crystal & system & method & remark & non-dissociative adsorption energy (negative if bound) [eV] \\
\hline
amorphous SiO2 with 4.1 Si-CH3 per nm² & methoxo(methyl)bis(methylcyclopentadienyl)hafnium adsorbed, 1.45 nm² cell & ωB97M-V//r²SCAN+rVV10 & not checked against measurements; one patch of a glass that a learned potential made; the slab may have a lower form & -0.83 \\